Computed values

At the r2SCAN+rVV10//rev-vdW-DF2 level, Al(CH3)3 adsorbed on Al/Co-terminated CoAl(110) precovered with 3.3 CH2CHCH2 per nm² (0.91 nm² cell) (remark: the same calculation in rev-vdW-DF2 missed its lab check on clean surfaces; an adsorbed state may be short-lived; it may split as it lands; the slab's lower magnetic state isn't used) shows a change in adsorbate binding energy from the clean surface (positive = weakened, negative = strengthened) of 0.44 eV.
According to RPBE//rev-vdW-DF2, CH2OH on acac-precovered Rh(211) (1.7 acac/nm²) (1.78 nm² cell, acac: acetylacetonate) (remark: the same calculation in rev-vdW-DF2 missed its lab check on clean surfaces; the clean surface's cell may differ in width) has a change in adsorbate binding energy from the clean surface (positive = weakened, negative = strengthened) of 0.15 eV.
At the optB88-vdW//rev-vdW-DF2 level, Ru(dmpd)2 adsorbed on Ru(10-15) precovered with 5.9 O per nm² (1.69 nm² cell, dmpd: 2,4-dimethylpentadienyl) (remark: the same calculation in rev-vdW-DF2 missed its lab check on clean surfaces; the layer rearranges into a higher form than its reference, and a lower one may exist; an adsorbed state may be short-lived; the search may have missed a lower arrangement of the layer; it binds differently on the clean surface) shows a change in adsorbate binding energy from the clean surface (positive = weakened, negative = strengthened) of 1.71 eV.
According to rev-vdW-DF2, SiH2CH3 at Si-terminated WSi2(112) (tetragonal polymorph) precovered by 4.8 CH3 per nm² (1.24 nm² of surface per periodic cell) (remark: this method missed its lab check on clean surfaces; the surface itself rearranges; an adsorbed state may be short-lived) has a change in adsorbate binding energy from the clean surface (positive = weakened, negative = strengthened) of 0.72 eV.
According to r2SCAN+rVV10//rev-vdW-DF2, Al(N(CH3)2)3 adsorbed on Al/Sc-terminated Al3Sc(111) precovered with 3.4 N(CH3)2 per nm² (2.03 nm² of surface per periodic cell) (remark: the same calculation in rev-vdW-DF2 missed its lab check on clean surfaces; it binds differently on the clean surface) has a change in adsorbate binding energy from the clean surface (positive = weakened, negative = strengthened) of 1.51 eV.
According to rev-vdW-DF2, SiH3N(CH3)2 adsorbed on the Si-terminated NbSi2(10-12) surface pre-covered by 16.3 F nm⁻² (1.53 nm² of surface per periodic cell) (remark: this method missed its lab check on clean surfaces; the surface itself rearranges; it may split as it lands; an adsorbed state may be short-lived; the layer has a lower arrangement that the search missed; may include a further rebuilding of the surface; it binds differently on the clean surface) has a change in adsorbate binding energy from the clean surface (positive = weakened, negative = strengthened) of 1.18 eV.
According to optB88-vdW//rev-vdW-DF2, H2 adsorbed on Mo(110) precovered with 6.2 I per nm² (1.12 nm² cell) (remark: the same calculation in rev-vdW-DF2 missed its lab check on clean surfaces; it may split as it lands) has a change in adsorbate binding energy from the clean surface (positive = weakened, negative = strengthened) of 0.23 eV.
At the rev-vdW-DF2 level, Ni(CO)4 adsorbed on Al/Ni-terminated NiAl(110) precovered with 6.4 CO per nm² (0.94 nm² cell) (remark: this method missed its lab check on clean surfaces; an adsorbed state may be short-lived; it binds differently on the clean surface) shows a change in adsorbate binding energy from the clean surface (positive = weakened, negative = strengthened) of 1.40 eV.